Calculated properties

| compound | symmetry | functional | result |
|---|---|---|---|
| YGaI | P-3m1 | r2SCAN+rVV10 | spectral bandwidth of optical hyperbolicity 0.00 eV; chroma in the L*a*b* color space 11; CIE 1976 lightness (L*) 71; a* 2; b* 10; flat-surface absorptance averaged over the solar spectrum 62 % |
| Li1 Sn2 | I41/amd, #141 | r2SCAN | spectral bandwidth of optical hyperbolicity 0.00 eV; chroma in the L*a*b* color space 3; CIE 1976 lightness (L*) 91; a* 0.00; b* 3; smallest eigenvalue of the plasma frequency tensor 5.53 eV |
| Ca8 Pd7 | Pm-3m, #221 | r2SCAN | spectral bandwidth of optical hyperbolicity 0.00 eV; chroma in the L*a*b* color space 13; CIE 1976 lightness (L*) 85; a* 3; b* 13; smallest eigenvalue of the plasma frequency tensor 3.49 eV |
| B2 RuAl | Pm-3m, #221 | r2SCAN | spectral bandwidth of optical hyperbolicity 0.00 eV; chroma in the L*a*b* color space 34; CIE 1976 lightness (L*) 63; a* 34; b* -1; smallest eigenvalue of the plasma frequency tensor 8.02 eV |
| PbNb2CCl2 | P-3m1 | r2SCAN+rVV10 | spectral bandwidth of optical hyperbolicity 0.96 eV; chroma in the L*a*b* color space 9; CIE 1976 lightness (L*) 72; a* 8; b* -3; smallest eigenvalue of the plasma frequency tensor 0.70 eV |
| LiMg2Ir | Fm-3m | r2SCAN | spectral bandwidth of optical hyperbolicity 0.00 eV; chroma in the L*a*b* color space 4; CIE 1976 lightness (L*) 84; a* 1; b* 4; smallest eigenvalue of the plasma frequency tensor 5.73 eV |
| ordered LiMgHg2.5Cd0.5 | P4/mmm, #123 | r2SCAN | spectral bandwidth of optical hyperbolicity 0.00 eV; chroma in the L*a*b* color space 1; CIE 1976 lightness (L*) 93; a* -1; b* 0.00; smallest eigenvalue of the plasma frequency tensor 6.83 eV |
| As2 Na7 Pd3 | P-3m1, #164 | r2SCAN | spectral bandwidth of optical hyperbolicity 0.58 eV; chroma in the L*a*b* color space 11; CIE 1976 lightness (L*) 74; a* 2; b* 11; smallest eigenvalue of the plasma frequency tensor 1.28 eV |
| B2 Si1 W5 | I4/mcm, #140 | r2SCAN | spectral bandwidth of optical hyperbolicity 0.00 eV; chroma in the L*a*b* color space 14; CIE 1976 lightness (L*) 84; a* 0.00; b* 14; smallest eigenvalue of the plasma frequency tensor 5.15 eV |
| CuAuGa8 | Cmmm | r2SCAN | spectral bandwidth of optical hyperbolicity 0.00 eV; chroma in the L*a*b* color space 0.00; CIE 1976 lightness (L*) 91; a* 0.00; b* 0.00; smallest eigenvalue of the plasma frequency tensor 5.63 eV |
| 6R-TaS2 | - | r2SCAN | spectral bandwidth of optical hyperbolicity 0.50 eV; chroma in the L*a*b* color space 5; CIE 1976 lightness (L*) 55; a* 4; b* 4; smallest eigenvalue of the plasma frequency tensor 0.58 eV |
| SrTl2Pb | P4/mmm | r2SCAN | spectral bandwidth of optical hyperbolicity 0.00 eV; chroma in the L*a*b* color space 3; CIE 1976 lightness (L*) 91; a* -2; b* 2; smallest eigenvalue of the plasma frequency tensor 6.80 eV |